## orthorhombic Sn$_{2}$Pb$_{2}$SeTe$_{3}$ in Cmmm, orthorhombic
DFT (PBEsol) results
energy of formation: -0.35 eV per atom

## rhombohedral ScBi$_{2}$Se$_{4}$ in R-3m, rhombohedral
PET-OMat-S (machine-learned potential) results
remark: doubtful: it includes the strain energy of another functional's geometry
energy of formation: -0.69 eV per atom

## Zr3Ru4Ge4 in Immm
PET-OMAD-S (machine-learned potential) results
energy of formation: -0.65 eV per atom

## monoclinic ZrPt$_{3}$SSe$_{7}$ in Cm, monoclinic
SCAN+rVV10 results
remark: doubtful: it includes the strain energy of another functional's geometry
energy of formation: -0.73 eV per atom

## monoclinic C$_{26}$H$_{12}$Cl$_{4}$GaTe$_{14}$ in P2$_{1}$/m, monoclinic
r2SCAN+rVV10 results
remark: doubtful: it includes the strain energy of another functional's geometry
energy of formation: 0.24 eV per atom

## monoclinic Zr$_{4}$HfCrN$_{6}$ in C2/m, monoclinic
HSE06 hybrid DFT results
energy of formation: -1.35 eV per atom

## hexagonal Co$_{2}$Au$_{2}$GaSb in P-6m2, hexagonal
RPA@PBEsol results
remark: doubtful: it includes the strain energy of another functional's geometry
energy of formation: 0.14 eV per atom

## rhombohedral Ta$_{2}$Mn$_{3}$Co in R-3m, rhombohedral
SevenNet-0 (machine-learned potential) results
energy of formation: -0.23 eV per atom